Computed values

When the insertion ScBr₃(g) + SiCl₂(g) → Sc(SiBrCl₂)Br₂(g) is calculated with ωB97X-D3(BJ) (remark: the bond is only partly broken in the product), the d(Sc–Br) of the broken bond in the product is 2.58 Å, the MBO(Sc···Br) for the cleaved bond in the product is 0.65, the newly formed Sc–Si bond distance in the product is 2.63 Å, the Mayer bond order (MBO) of the newly formed Sc–Si bond in the product is 0.71, the newly formed Si–Br bond distance in the product is 2.49 Å and the Mayer bond order (MBO) of the newly formed Si–Br bond in the product is 0.64.
We ran rev-vdW-DF2 on CH₂CC* → CHCC* + H* on Cu(111) (remark: this method missed its lab check) and found that its activation energy from the adsorbed reactant is 1.43 eV.
When oxygen trapped by the silicon vacancy in orthorhombic titanium disilicide (TiSi₂) (space group Fddd, No. 70) (oxygen with 1 Si and 2 Ti in its coordination shell) is calculated with PBEsol on rescaled r2SCAN geometries (remark: not checked against measurements), the interstitial O–vacancy binding energy without zero-point correction (positive = attractive) is 2.03 eV and the Eb(O–vacancy) for interstitial O (positive = bound, incl. r²SCAN ZPE) is 2.03 eV.
When a Zn atom (bonded to 4 O; to 5 O without the defect; 2.47 Å from the defect) at interstitial H (charge -1; as a hydroxyl; nearest metals Zn at 2.5 Å, In at 2.5 Å, In at 2.7 Å, Zn at 2.7 Å and Zn at 2.8 Å) in amorphous InGaZnO4 (cooled at 270 K/ps) is calculated with DFT-r2SCAN (remark: such values missed their lab check; a learned potential made the glass; the structure isn't a minimum in HSE06; it may ionize in a larger cell; metals trap two of the electrons, and in HSE06 such forms are almost never as stable as charge +1; includes a lasting rearrangement of the glass), the electric quadrupole interaction constant C_Q(⁶⁷Zn) is -17.0 MHz and the quadrupole asymmetry parameter η is 0.56.
When the reaction Al* + 3 F* + 3 CH3OH(g) → Al vacancy + Al(OCH3)3(g) + 3 HF(g) at a top Al atom (originally bonded to 2 O and 2 F) on amorphous Al₂O₃ with 7.2 F/nm² (simulation cell with a 1.11 nm² cross-section parallel to the surface) is calculated with rev-vdW-DF2//r2SCAN+rVV10 (remark: r2SCAN+rVV10 missed its lab check on which materials etch; one patch of a glass that a learned potential made; the surface is metastable, as it has a lower form), the overall reaction energy per atom removed is 4.25 eV.
We ran r2SCAN+rVV10//rev-vdW-DF2 on CO₂(ad) → CO(ad) + O(ad) on β-Mo₂N(001) (Mo/N-terminated) (remark: not checked against measurements) and found that its surface reaction energy ΔE, each adsorbate in its own cell is -0.11 eV.
When the reaction Hf(NMe2)4 → Hf(NMe2)3* + NMe2* (Hf(NMe2)4 = tetrakis(dimethylamido)hafnium) on OH-terminated a-MoO₃ (4.1 OH/nm²) as a model for molybdenum native oxide (in-plane cell area 1.46 nm², pressure of the gas 10 Pa) is calculated with transition-state theory on r2SCAN+rVV10 (remark: this method missed its lab check on sticking probabilities; an electron probably moves on adsorption; from a constrained structure, not a true saddle; one patch of a glass that a learned potential made; with estimated vibrations), the log10 of the prefactor of the reaction from the adsorbed state in s⁻¹ at 250 °C is 13.1 and the log10(k/s⁻¹) from the adsorbed state at 250 °C is 3.6.
When the reaction CH2C(O)CHC(C)O* → CH2C(O)CC(C)O* + H* on Mo(321) is calculated with r2SCAN+rVV10//rev-vdW-DF2 (remark: the same calculation in rev-vdW-DF2 missed its lab check), the activation energy from the adsorbed reactant is 1.12 eV.
We ran r2SCAN + Boltzmann transport on tetragonal Cu₂Si₂Sr (space group I4/mmm, No. 139) (remark: this method missed its lab check) and found that its phonon-limited electrical resistivity along a at 295 K is 11.6 μΩ-cm, its electrical resistivity due to phonon scattering at 295 K, current along c is 7.66 μΩ-cm and its direction-averaged phonon-limited resistivity at 295 K is 9.90 μΩ-cm.
When single Ga adatom on a free-standing pristine GaSe monolayer is calculated with RPBE on r2SCAN+rVV10 geometries (remark: not checked against measurements), the through-plane migration barrier across the sheet from the landing site is 1.60 eV.
We ran rev-vdW-DF2 on Rh(CO) adsorbate on Si-terminated RhSi(011) with the MnP structure (lattice axes b < a < c) and found that its q_Bader(ads) is -0.46 e, its work function shift on adsorption at 1 adsorbate per 1.58 nm² is 0.09 eV and its highest unscaled harmonic adsorbate frequency ω_max is 1969 cm-1.
We ran DFT-HSE06 on polar orthorhombic (Pca21) HfO₂ with Sc on 6.25% of the cation sites and W on 3.12% of the cation sites (σ = 0, single SQS configuration, Hf₂₉Sc₂WO₆₄) (remark: not checked against measurements) and found that its calculated energy gap (counting any defect levels) is 4.11 eV.
We ran ωB97M-V/SMD//B3LYP-D4 on the Si(NHSiH₃)₂F-NHSiH₃ + N(CH₃)₄⁺/OH⁻ reaction in water (Si–N cleavage, silicon nitride cluster model) (extra explicit H2O: 3, etchant: 1 mol/L, preassociated, mechanism: associative) (remark: this method missed its lab check) and found that its ΔG of the reactant complex vs. separated reactants (25 °C) is 19.0 kJ mol⁻¹, its G(TS1) − G(separated reactants) for Si–O formation at 25 °C is 34.9 kJ mol⁻¹, its free energy of intermediate 1 (adduct) at 25 °C with respect to the separated reactants is -22.4 kJ mol⁻¹, its G_rel of intermediate 2 (adduct, 25 °C, reference: reactants at infinite separation) is 12.4 kJ mol⁻¹, its Gibbs free energy of TS3 (Si-N bond cleavage and H transfer) relative to the separated reactants at 25 °C is 15.6 kJ mol⁻¹ and its Gibbs free energy of the product complex relative to the separated reactants at 25 °C is -37.7 kJ mol⁻¹.
We ran RPBE on the Cu adatom on Al-terminated θ-CuAl2(211) (ideal cut, lowest-energy termination) (remark: the same calculation in r2SCAN missed its lab check on pure metals' adatoms; a lower path may exist; this ideal face wouldn't be stable in equilibrium) and found that its hopping barrier along [-111] is 0.95 eV and its migration barrier across [-111] is 1.12 eV.
When the reaction Hf(HCOO)2* + 2 Cl* → Hf vacancy + HfCl2(HCOO)2(g) at a top Hf atom (originally bonded to 4 O and 3 Cl) on chlorinated monoclinic HfO2(-111), with 9.2 Cl per nm² (1.31 nm² cell) is calculated with rev-vdW-DF2//r2SCAN+rVV10 (remark: not checked against measurements; includes the strain of a crowded layer; may include a rearrangement of the surface), the energy change on desorption of the etch product is 2.64 eV.
We ran ωB97X-D3(BJ) on gaseous Al(SiCl3)Cl2 (name: dichloro(trichlorosilyl)aluminium) and found that its zero-point energy is 0.270 eV, its lowest vibrational frequency in the harmonic approximation is 7 cm-1 and its highest normal-mode frequency (harmonic) is 626 cm-1.